wurtzite GaN, nitrogen-site sulfur paired with gallium-site lithium (SN–LiGa), charge +1, spin 1, about Cs symmetry, nucleus: Ga with 4 N at 1.94 to 1.95 Å, 3.53 Å from the atom with the most spin, mean of 2 alike by PBEsol on HSE06 geometries (remark: the sign means little, as η is near 1) → ⁶⁹Ga quadrupolar coupling constant CQ 1.86 MHz
β-Ga2O3 (C2/m), Li on Ga's site next to Ti on Ga's site, charge 0, spin 1/2, on the Ga site with 4 O at a mean 1.84 Å and the Ga site with 6 O at a mean 2.00 Å, about C1 symmetry, nucleus: Ga with 4 O at 1.82 to 1.86 Å, 3.3 Å from the atom with the most spin by hybrid DFT (HSE06) → ⁶⁹Ga quadrupolar coupling constant CQ 16.5 MHz, EFG asymmetry (Vxx − Vyy)/Vzz 0.59, site spin magnetisation (Voronoi-cell integration) -0.002 electrons, PAW-sphere s spin population of the atom -0.001 electrons, p contribution to the site's PAW-sphere spin magnetisation -0.002 electrons, atomic d spin population ρd (PAW sphere) 0.001 electrons